1. Zr–O bond cleavage in ZrF3-OZr(OH)3 (a cluster model of ZrO2) by HF together with H3O⁺ in aqueous solution, 3 more waters included explicitly, 1 mol dm⁻³ etchant with its components already associated, metal first takes up the new ligand: LC-ωPBE-D3(BJ)/SMD//B3LYP-D4 (remark: this method missed its lab check; the metal has fewer neighbors than in many solids, so may react far more easily than its film; the metal may hold too few waters; ωB97M-V's barriers on metals are below measured ones; forms with a further bridge, which can be much lower, were left out) effective activation Gibbs energy at 25 °C (maximum rise above the lowest preceding minimum, reactants included) 43.3 kJ/mol, log10 of the Eyring rate constant per bond (s⁻¹) at 25 °C and 1 M preassociated etchant 5.2
2. Ge(SiH3)(OH)F-SiH3 + HO2⁻ reaction in aqueous solution (Ge–Si bond oxidation, SiGe cluster model), multistep oxidation in 1 M etchant with 3 extra explicit solvent waters: ωB97M-V/C-PCM//B3LYP-D4 (remark: this method missed its lab check; ωB97M-V's barriers for Ge and SiGe are far above those from measured etch rates) effective activation Gibbs energy at 25 °C (maximum rise above the lowest preceding minimum, reactants and off-path minima included) 49.8 kJ/mol, log10 of the Eyring rate constant per bond (s⁻¹) at 25 °C and 1 M etchant 4.1
3. the aqueous cleavage of the Si-N bond of Si(NH2)2(OH)-N(SiH3)2 (a cluster model of silicon nitride) by OH⁻ with N(CH3)4⁺, 3 further explicit waters, etchant at 1 mol/L, its parts already together, an alternative to the lowest path found, associative path: LC-ωPBE-D3(BJ)/SMD//B3LYP-D4 (remark: this method missed its lab check; ωB97M-V's Si-N barriers are far below those from measured etch rates) effective activation Gibbs energy at 25 °C (maximum rise above the lowest preceding minimum, reactants included) 76.3 kJ/mol
4. aqueous reaction Si(CH3)(OH)2-CH3 + H2O (Si–C cleavage, low-k organosilicate cluster model), dissociative (D) path, 3 added explicit waters, pure H2O: DLPNO-CCSD(T)/CBS//B3LYP-D4 plus ωB97M-V/SMD solvation (remark: this method missed its lab check) effective activation Gibbs energy at 25 °C (maximum rise above the lowest preceding minimum, reactants included) 215.4 kJ/mol, base-10 logarithm of the per-bond Eyring rate (s⁻¹) in neat water at 25 °C -24.9
5. the aqueous cleavage of the Sn-N bond of SnF3-NHSn(OH)3 (a cluster model of the oxidised surface of a nitride of Sn) by HCl, 3 further explicit waters, etchant at 1 mol/L, its parts already together, a path on which the metal first binds the new group: LC-ωPBE-D3(BJ)/SMD//B3LYP-D4 (remark: this method missed its lab check; rough, as its top isn't a saddle; the metal has fewer neighbors than in many solids, so may react far more easily than its film; the metal may hold too few waters; ωB97M-V's barriers on metals are below measured ones; forms with a further bridge, which can be much lower, were left out) effective activation Gibbs energy at 25 °C (maximum rise above the lowest preceding minimum, reactants included) 99.4 kJ/mol, log10 of the Eyring rate constant per bond (s⁻¹) at 25 °C and 1 M preassociated etchant -4.6
6. the aqueous cleavage of the Si-N bond of Si(NHSiH3)2(NH2)-NH2 (a cluster model of silicon nitride) by HF2⁻ with NH4⁺, 3 further explicit waters, etchant at 1 mol/L, its parts already together, associative path: PBE0-D3(BJ)/SMD//B3LYP-D4 (remark: this method missed its lab check; ωB97M-V's Si-N barriers are far below those from measured etch rates) effective activation Gibbs energy at 25 °C (maximum rise above the lowest preceding minimum, reactants and off-path minima included) 28.1 kJ/mol, log10 of the Eyring rate constant per bond (s⁻¹) at 25 °C and 1 M preassociated etchant 7.9
7. aqueous cleavage of the Si-H bond of SiH-H on an edge of a ten-atom cage cut from silicon and capped with H, as on a (100) face (a cluster model of silicon) by HF2⁻ with NH4⁺, with 3 extra water molecules treated explicitly, 1 mol L⁻¹ preassembled etchant, via an associative pathway: ωB97M-V/C-PCM//B3LYP-D4 (remark: this method missed its lab check) effective activation Gibbs energy at 25 °C (maximum rise above the lowest preceding minimum, reactants included) 90.6 kJ/mol, log10 of the Eyring rate constant per bond (s⁻¹) at 25 °C and 1 M preassociated etchant -3.1
8. the aqueous cleavage of the Si-O bond of Si(OH)F2-OSiH3 (a cluster model of SiO2) by OH⁻, 1 further explicit water, etchant at 1 mol/L, associative path: PBE0-D3(BJ)/SMD//B3LYP-D4 (remark: this method missed its lab check; with so few waters the barrier may be far off) effective activation Gibbs energy at 25 °C (maximum rise above the lowest preceding minimum, reactants included) 59.0 kJ/mol, log10 of the Eyring rate constant per bond (s⁻¹) at 25 °C and 1 M etchant 2.5